DFT results

NiCu2 (I4/mmm), (001) surface, 10.6 Å film / GGA-PBEsol / E_surf: 1.82 J/m2
beta-tin silicon (001) (I4_1/amd), d_slab = 4.0 Å / SCC-DFTB (tight binding) (remark: doubtful) / E_surf: 1.00 J/m2 [experimental value: Si (Fd-3m): surface energy = 1.24 J/m² (single crystal, solid-vapour)]
NiAu intermetallic (C2/m), (001) facet, d_slab = 8.6 Å / GGA-PBEsol / E_surf: 1.59 J/m2
lanthanum iridium silver antimonide La2IrAgSb2 (R3m), (11-20) facet, d_slab = 9.5 Å / GGA-PBE / E_surf: 0.75 J/m2
hafnium titanium silicide HfTiSi2 (Pmn2_1), (100) facet, d_slab = 3.7 Å / SevenNet-l3i5 (machine-learned potential) / E_surf: 1.98 J/m2
ZrWN2 (P-6m2), (11-20) surface, 5.5 Å film / PET-OMAD-S (machine-learned potential) / E_surf: 1.07 J/m2
PbSnS2 (Amm2), (010) surface, 8.1 Å film / r²SCAN / E_surf: 0.28 J/m2
lanthanum cobalt silicide LaCoSi (P4/nmm), (100) facet, d_slab = 4.0 Å / optB86b-vdW (remark: doubtful: it includes the strain energy of another functional's geometry) / E_surf: 1.45 J/m2
In3NP2 (11-20) (P3m1), d_slab = 7.9 Å / r2SCAN+D4 / E_surf: 0.65 J/m2
rock-salt silver chloride (001) (Fm-3m), d_slab = 16.3 Å / PW91 / E_surf: 0.18 J/m2
Pb5S3SeTe (R3m), (11-20) surface, 6.4 Å film / GGA-PBEsol / E_surf: 0.50 J/m2
MgAgAs-type PbAuY (110), d_slab = 11.9 Å / GGA-PBEsol / E_surf: 1.22 J/m2
rock-salt nickel hydride (001), d_slab = 11.0 Å / GGA-PBEsol / E_surf: 1.57 J/m2
CoNiGeSi3 (R3m), (11-20) surface, 7.7 Å film / LDA (remark: doubtful: it includes the strain energy of another functional's geometry) / E_surf: 1.73 J/m2
magnesium germanium nitride (11-20) (P3m1), d_slab = 4.9 Å / PET-OMat-S (machine-learned potential) / E_surf: 1.24 J/m2
GaCaGeH (11-20) (P3m1), d_slab = 8.3 Å / LAK (remark: doubtful: it includes the strain energy of another functional's geometry) / E_surf: 0.73 J/m2
tantalum carbide (110) (F-43m), d_slab = 5.0 Å / PW91 (remark: doubtful: it includes the strain energy of another functional's geometry) / E_surf: 2.21 J/m2 [experimental value: TaC (phase not stated): mean surface energy = 1.29 J/m² (1373 K)]
gallium aluminum phosphide GaAlP2 (R3m), (11-20) facet, d_slab = 5.8 Å / PET-OMat-S (machine-learned potential) / E_surf: 0.87 J/m2
Ge2SiC (P3m1), (11-20) surface, 8.8 Å film / r²SCAN (remark: doubtful: it includes the strain energy of another functional's geometry) / E_surf: 0.39 J/m2
YTaO4 (I-4m2), (100) surface, 4.0 Å film / revPBE / E_surf: 0.50 J/m2
scandium indium aluminum nitride Sc3In2AlN6 (C2/m), (100) facet, d_slab = 9.5 Å / GGA-PBEsol / E_surf: 2.02 J/m2
cubic gallium phosphide (110), d_slab = 3.9 Å / rSCAN (remark: doubtful: it includes the strain energy of another functional's geometry) / E_surf: 0.71 J/m2 [experimental value: surface energy = 0.94 J/m² ((110) face, fracture energy, fracture experiments)]
Ga2NP (R3m), (11-20) surface, 5.3 Å film / GGA-PBEsol (remark: doubtful: it includes the strain energy of another functional's geometry) / E_surf: 0.84 J/m2
Cd3SeTe2 (010) (Imm2), d_slab = 13.8 Å / PET-MAD-S 1.6 (machine-learned potential) / E_surf: 0.27 J/m2